Simulation summary

## anti-La2O3-type Mg3Sb2
r2SCAN and r2SCAN+rVV10 results
static relative permittivity: 25.2

## Sr3LaMn2W2O12 (space group P1)
r2SCAN+U and HSE06 results
static relative permittivity: 26.1